Calculated properties

gas-phase dissociation YCl3(NHMe2) → YCl3 + HNMe2 / B2GP-PLYP-D3(BJ)//ωB97X-D3(BJ) (remark: not checked against measurements) / bond dissociation energy at 0 K: 1.79 eV